Computed values

Mg3Zn2O5 (R-3m, no. 166), biaxially strained by +0.8% in the (0001) plane | PBEsol (remark: without LO-TO splitting) | highest Γ-point phonon frequency 636 cm-1
TiSi2C3 (P3m1, no. 156), at 15 GPa | PBEsol (remark: without LO-TO splitting) | highest Γ-point phonon frequency 890 cm-1
MoNi4 (I4/m) | PBEsol (remark: without LO-TO splitting) | highest Γ-point phonon frequency 264 cm-1
Sc2GeS (R-3m, no. 166) | PET-MAD-S 1.6 (machine-learned potential) (remark: without LO-TO splitting) | highest Γ-point phonon frequency 283 cm-1